Crystal & Symmetry & System & Theory & Surface energy of the most stable (012) termination [J m-2] \\
\hline
Sr3InCrO6 & R-3c, rhombohedral & face: (0 1 2) & DFT (r2SCAN) & 1.06 \\